Calculated properties

With PBE+D3(BJ), we obtain for hexagonal bismuth vanadium carbide (BiVC2) (space group #186) (-2.4% isotropic strain within the (0001) plane) a softest optical mode frequency at q = 0 (negative if unstable) of -27.72 cm-1.

Calculations on a sheet of TiVSnS6 with PBEsol yield a lattice constant a of 3.377 Å, a b-axis lattice constant of 18.03 Å, an average nearest-neighbor distance of 2.382 Å, a vertical distance between the top and bottom atoms of 2.942 Å, a min. Ti–1NN distance of 2.389 Å and a distance from titanium to the furthest atom in its first coordination sphere of 2.435 Å.

With PET-OMat-S (machine-learned potential), we obtain for cubic MnAl intermetallic (space group #221) a mean atomic volume of 12.7 A^3/atom.

Calculations on Ti5W3C4 (space group R3m) with PBEsol yield a DOS within ~0.4 eV of EF of 0.673 states/eV per atom.